First-principles data

## BaAs3 (C2/m), -0.8% biaxial strain in the (001) plane
r2SCAN results
remark: without LO-TO splitting
top zone-centre optical mode: 253 1/cm

## PbCdSTe (Cm), on the lattice of PbGeSTe
PET-MAD-S 1.6 (machine-learned potential) results
softest optical mode frequency at q = 0 (negative if unstable): 20.79 1/cm

## ZrMo2N (P4/nmm, #129), on the lattice of ZrNb2N
PBEsol results
softest optical mode frequency at q = 0 (negative if unstable): 82.32 1/cm

## B20 osmium monosilicide
SOGGA11-X results
theoretical E_g: 2.9 eV
experimental value: band gap 0.34 eV (direct)